| compound | space group | system | functional | result |
|---|---|---|---|---|
| barium pentatitanate | P21/c | interstitial beryllium atom (Be_i) | the study of a defect (r2SCAN, against HSE06's band edges, with one trapped carrier's self-interaction removed) | defect formation energy at mid-gap under the most favorable growth conditions -2.57 eV; interstitial E_f at EF = Eg/2 (elemental chemical potential) -4.76 eV |
| Rh3Te4 | C2/m | - | DFT-r2SCAN | formation energy -0.43 eV per atom |
| Nb5GaSn2(0 0 1) slab | I4/mcm | - | DFT-r2SCAN | workfunction 3.87 eV |
| AuInTe2 | I-42m | - | DFT-r2SCAN | net magnetic moment μ 0.00 μB per atom |
| Sc5Ge2Te2 | Cmce | - | r2SCAN+rVV10 | mean atomic volume 21.7 Å3/atom |
| Cu2ZnSnTe2Se2 | P1 | - | r2SCAN+rVV10 | formation energy -0.35 eV per atom |
| Cu3AlS4 | P-43m | - | DFT-r2SCAN | shear modulus 28 GPa; Young's modulus 77 GPa |
| La2BiO2(1 0 1) slab | I4/mmm | - | DFT-r2SCAN | specific surface energy 0.67 J m-2 |